r2SCAN+U+rVV10 run on ordered Hf0.5Ti0.5Cl3 (P-31c) finished: mean atoms-in-molecules (AIM) basin volume for Hf = 11.4 Å3, mean atoms-in-molecules (AIM) basin volume for Ti = 11.6 Å3, mean atoms-in-molecules (AIM) basin volume for Cl = 29.5 Å3
DFT-r2SCAN run on intermetallic TaVPd (P4/nmm) finished: mean atoms-in-molecules (AIM) basin volume for Ta = 16.4 Å3, mean atoms-in-molecules (AIM) basin volume for V = 12.6 Å3, mean atoms-in-molecules (AIM) basin volume for Pd = 17.3 Å3
r2SCAN+rVV10 run on HgIn2Bi (Fm-3m) finished: mean atoms-in-molecules (AIM) basin volume for Hg = 28.3 Å3, mean atoms-in-molecules (AIM) basin volume for In = 25.0 Å3, mean atoms-in-molecules (AIM) basin volume for Bi = 32.4 Å3
DFT-r2SCAN run on cubic potassium perchlorate finished: mean atoms-in-molecules (AIM) basin volume for K = 21.7 Å3, mean atoms-in-molecules (AIM) basin volume for Cl = 5.6 Å3, mean atoms-in-molecules (AIM) basin volume for O = 16.8 Å3
DFT-r2SCAN run on barium platinum tungsten oxide BaPtWO6 (P312) finished: mean atoms-in-molecules (AIM) basin volume for Ba = 25.9 Å3, mean atoms-in-molecules (AIM) basin volume for Pt = 13.0 Å3, mean atoms-in-molecules (AIM) basin volume for W = 8.8 Å3, mean atoms-in-molecules (AIM) basin volume for O = 15.0 Å3
r2SCAN+U run on nickel titanium tantalum oxide NiTiTaO6 (P4_2nm) finished: mean atoms-in-molecules (AIM) basin volume for Ni = 7.5 Å3, mean atoms-in-molecules (AIM) basin volume for Ti = 6.8 Å3, mean atoms-in-molecules (AIM) basin volume for Ta = 9.0 Å3, mean atoms-in-molecules (AIM) basin volume for O = 12.0 Å3
r2SCAN+rVV10 run on RbBaVSe4 (P21/m) finished: mean atoms-in-molecules (AIM) basin volume for Rb = 28.6 Å3, mean atoms-in-molecules (AIM) basin volume for Ba = 27.1 Å3, mean atoms-in-molecules (AIM) basin volume for V = 10.6 Å3, mean atoms-in-molecules (AIM) basin volume for Se = 37.9 Å3
DFT-r2SCAN run on Hf3Cu5 (P4/mmm) finished: mean atoms-in-molecules (AIM) basin volume for Hf = 14.6 Å3, mean atoms-in-molecules (AIM) basin volume for Cu = 15.7 Å3
DFT-r2SCAN run on intermetallic Ti3Ga4 (I4/mmm) finished: mean atoms-in-molecules (AIM) basin volume for Ti = 11.8 Å3, mean atoms-in-molecules (AIM) basin volume for Ga = 19.1 Å3
DFT-r2SCAN run on intermetallic NbVW4 (P4/mmm) finished: mean atoms-in-molecules (AIM) basin volume for Nb = 13.9 Å3, mean atoms-in-molecules (AIM) basin volume for V = 10.4 Å3, mean atoms-in-molecules (AIM) basin volume for W = 17.5 Å3
DFT-r2SCAN run on zirconium manganese boride Zr3MnB7 (Cmcm) finished: mean atoms-in-molecules (AIM) basin volume for Zr = 12.4 Å3, mean atoms-in-molecules (AIM) basin volume for Mn = 9.1 Å3, mean atoms-in-molecules (AIM) basin volume for B = 9.2 Å3
DFT-r2SCAN run on intermetallic Y4Mg3Co (P4/mmm) finished: mean atoms-in-molecules (AIM) basin volume for Y = 21.9 Å3, mean atoms-in-molecules (AIM) basin volume for Mg = 29.5 Å3, mean atoms-in-molecules (AIM) basin volume for Co = 29.6 Å3
r2SCAN+U run on RbMnNpBr6 (P-31c) finished: mean atoms-in-molecules (AIM) basin volume for Rb = 30.5 Å3, mean atoms-in-molecules (AIM) basin volume for Mn = 12.5 Å3, mean atoms-in-molecules (AIM) basin volume for Np = 22.6 Å3, mean atoms-in-molecules (AIM) basin volume for Br = 42.2 Å3
r2SCAN+rVV10 run on Ba2ScInS5 (Cmc21) finished: mean atoms-in-molecules (AIM) basin volume for Ba = 25.6 Å3, mean atoms-in-molecules (AIM) basin volume for Sc = 10.7 Å3, mean atoms-in-molecules (AIM) basin volume for In = 17.9 Å3, mean atoms-in-molecules (AIM) basin volume for S = 30.0 Å3
DFT-r2SCAN run on lithium chromium titanium sulfide Li4CrTi3S8 (Cm) finished: mean atoms-in-molecules (AIM) basin volume for Li = 3.6 Å3, mean atoms-in-molecules (AIM) basin volume for Cr = 9.6 Å3, mean atoms-in-molecules (AIM) basin volume for Ti = 9.5 Å3, mean atoms-in-molecules (AIM) basin volume for S = 25.7 Å3
DFT-r2SCAN run on rubidium copper scandium sulfide Rb2Cu2ScS4 (C2/m) finished: mean atoms-in-molecules (AIM) basin volume for Rb = 25.9 Å3, mean atoms-in-molecules (AIM) basin volume for Cu = 12.5 Å3, mean atoms-in-molecules (AIM) basin volume for Sc = 10.2 Å3, mean atoms-in-molecules (AIM) basin volume for S = 27.7 Å3
r2SCAN+rVV10 run on Ba5SrBi4 (C2/m) finished: mean atoms-in-molecules (AIM) basin volume for Ba = 33.8 Å3, mean atoms-in-molecules (AIM) basin volume for Sr = 25.5 Å3, mean atoms-in-molecules (AIM) basin volume for Bi = 64.7 Å3
DFT-r2SCAN run on Sr2PdZn5 (Cmcm) finished: mean atoms-in-molecules (AIM) basin volume for Sr = 19.1 Å3, mean atoms-in-molecules (AIM) basin volume for Pd = 30.4 Å3, mean atoms-in-molecules (AIM) basin volume for Zn = 20.1 Å3
DFT-r2SCAN run on intermetallic Pd4PtAu (P4/mmm) finished: mean atoms-in-molecules (AIM) basin volume for Pd = 14.8 Å3, mean atoms-in-molecules (AIM) basin volume for Pt = 16.3 Å3, mean atoms-in-molecules (AIM) basin volume for Au = 17.0 Å3
r2SCAN+U run on silver copper fluoride Ag3CuF7 (Cc) finished: mean atoms-in-molecules (AIM) basin volume for Ag = 17.0 Å3, mean atoms-in-molecules (AIM) basin volume for Cu = 9.6 Å3, mean atoms-in-molecules (AIM) basin volume for F = 12.9 Å3
r2SCAN+U run on rubidium magnesium manganese oxide RbMg4Mn6O15 (Im-3m) finished: mean atoms-in-molecules (AIM) basin volume for Rb = 24.8 Å3, mean atoms-in-molecules (AIM) basin volume for Mg = 4.6 Å3, mean atoms-in-molecules (AIM) basin volume for Mn = 7.1 Å3, mean atoms-in-molecules (AIM) basin volume for O = 13.3 Å3
DFT-r2SCAN run on barium strontium tin oxide Ba4SrSn3O12 (Im-3m) finished: mean atoms-in-molecules (AIM) basin volume for Ba = 23.8 Å3, mean atoms-in-molecules (AIM) basin volume for Sr = 14.1 Å3, mean atoms-in-molecules (AIM) basin volume for Sn = 9.8 Å3, mean atoms-in-molecules (AIM) basin volume for O = 14.5 Å3
DFT-r2SCAN run on intermetallic Sc6RuAl3 (P2_1/m) finished: mean atoms-in-molecules (AIM) basin volume for Sc = 13.0 Å3, mean atoms-in-molecules (AIM) basin volume for Ru = 32.2 Å3, mean atoms-in-molecules (AIM) basin volume for Al = 29.2 Å3
DFT-r2SCAN run on Y3NS3 (Pnma) finished: mean atoms-in-molecules (AIM) basin volume for Y = 14.4 Å3, mean atoms-in-molecules (AIM) basin volume for N = 16.6 Å3, mean atoms-in-molecules (AIM) basin volume for S = 29.1 Å3
DFT-r2SCAN run on palladium bismuth telluride Pd12Bi3Te (P4/mmm) finished: mean atoms-in-molecules (AIM) basin volume for Pd = 16.5 Å3, mean atoms-in-molecules (AIM) basin volume for Bi = 18.7 Å3, mean atoms-in-molecules (AIM) basin volume for Te = 20.5 Å3
DFT-r2SCAN run on intermetallic Sr2PdZnGa2 (Ibam) finished: mean atoms-in-molecules (AIM) basin volume for Sr = 22.4 Å3, mean atoms-in-molecules (AIM) basin volume for Pd = 22.7 Å3, mean atoms-in-molecules (AIM) basin volume for Zn = 18.9 Å3, mean atoms-in-molecules (AIM) basin volume for Ga = 30.1 Å3
DFT-r2SCAN run on cesium manganese hydride Cs3Mn2H9 (P6_3/mmc) finished: mean atoms-in-molecules (AIM) basin volume for Cs = 40.4 Å3, mean atoms-in-molecules (AIM) basin volume for Mn = 12.2 Å3, mean atoms-in-molecules (AIM) basin volume for H = 12.9 Å3
DFT-r2SCAN run on intermetallic Mg4ZrRh5 (P4/mmm) finished: mean atoms-in-molecules (AIM) basin volume for Mg = 5.3 Å3, mean atoms-in-molecules (AIM) basin volume for Zr = 12.3 Å3, mean atoms-in-molecules (AIM) basin volume for Rh = 24.2 Å3
r2SCAN+U run on actinium scandium chromium oxide Ac2ScCrO6 (P2_1/c) finished: mean atoms-in-molecules (AIM) basin volume for Sc = 7.9 Å3, mean atoms-in-molecules (AIM) basin volume for Cr = 7.5 Å3, mean atoms-in-molecules (AIM) basin volume for Ac = 20.3 Å3, mean atoms-in-molecules (AIM) basin volume for O = 12.4 Å3
r2SCAN+U run on yttrium magnesium chromium oxide Y2MgCrO6 (P-1) finished: mean atoms-in-molecules (AIM) basin volume for Y = 12.5 Å3, mean atoms-in-molecules (AIM) basin volume for Mg = 4.3 Å3, mean atoms-in-molecules (AIM) basin volume for Cr = 6.5 Å3, mean atoms-in-molecules (AIM) basin volume for O = 12.4 Å3
r2SCAN+rVV10 run on francium ytterbium copper sulfide FrYbCuS3 (Cmcm) finished: mean atoms-in-molecules (AIM) basin volume for Fr = 39.3 Å3, mean atoms-in-molecules (AIM) basin volume for Yb = 14.1 Å3, mean atoms-in-molecules (AIM) basin volume for Cu = 12.9 Å3, mean atoms-in-molecules (AIM) basin volume for S = 29.9 Å3
DFT-r2SCAN run on CaYIr4Ge4 (P4/mmm) finished: mean atoms-in-molecules (AIM) basin volume for Ca = 13.2 Å3, mean atoms-in-molecules (AIM) basin volume for Y = 15.2 Å3, mean atoms-in-molecules (AIM) basin volume for Ir = 21.2 Å3, mean atoms-in-molecules (AIM) basin volume for Ge = 16.0 Å3